Computed values

Q: What does TPSS give for SrCaRu2SiGe in P4mm?
A: The theoretical band gap is 0.00 eV.

Q: What does HISS give for K2NaLiCu4Se4 in No. 12?
A: The theoretical band gap is 1.82 eV.

Q: What does HSE12s give for AuAlO2 in No. 194 (on the lattice of AuRhO2)?
A: The theoretical band gap is 1.99 eV.

Task: estimate the GW (G0W0 from r²SCAN) result for YZr2NbO8 in No. 82 (on the lattice of LaZr2NbO8).
Answer: theoretical band gap 5.13 eV

Task: estimate the HSE06 result for Y4As3S in Cmmm.
Answer: theoretical band gap 0.00 eV

Task: estimate the PBEsol result for Zr2SbS in R3m (on the lattice of Ti2SbS).
Answer: theoretical band gap 0.00 eV

Task: estimate the r2SCAN result for Ba3InN in Pm-3m.
Answer: theoretical band gap 0.00 eV

Experiment gives SiO2 (amorphous, fused silica) a band gap of 9.0 eV (298 K).
Task: estimate the LDA result for coesite (SiO2) in C2/c.
Answer: theoretical band gap 5.68 eV

Task: estimate the HSE06 result for Ca2Au4ZnGaIn2 in No. 21.
Answer: theoretical band gap 0.00 eV

Q: What does AM05 give for Cs2H6GeO6 in R-3?
A: The theoretical band gap is 4.08 eV.

Q: What does optB86b-vdW give for alpha-PbBiVO5?
A: The theoretical band gap is 2.83 eV.

Q: What does HSE06 give for SrCaZnGa in No. 38?
A: The theoretical band gap is 0.00 eV.

Q: What does rev-vdW-DF2 give for TaV2Pd2 in Fmmm?
A: The theoretical band gap is 0.00 eV.

Q: What does GW (G0W0 from r²SCAN) give for AuGeAs in R3m (on the lattice of AuSiAs)?
A: The theoretical band gap is 0.88 eV.

Task: estimate the mTASK result for Sr2SbBr in R-3m.
Answer: theoretical band gap 2.65 eV

Task: estimate the HSE06 result for HfCuRhIn in F-43m.
Answer: theoretical band gap 0.00 eV